reaction MoHCp(CO)3* → MoH(CO)3* + (Cp)* on Mo(110) precovered with 1.7 (Cp) per nm², lateral cell area: 1.75 nm²
functional: r²SCAN+rVV10//rev-vdW-DF2
remark: the same calculation in rev-vdW-DF2 missed its lab check on clean surfaces' barriers; only an estimate, as no saddle converged
saddle-point energy with respect to the gaseous reactant: -3.18 eV

dissociation of adsorbed HCOOH into COOH* and H* on Ru(10-15) bearing 1.2 2,3-dimethyl-1,3-butadiene per nm², 1.69 nm² cell, dmbd: 2,3-dimethylbutadiene
functional: rev-vdW-DF2
remark: this method missed its lab check on clean surfaces' barriers; any barrier to entering the layer is left out
saddle-point energy with respect to the gaseous reactant: -0.85 eV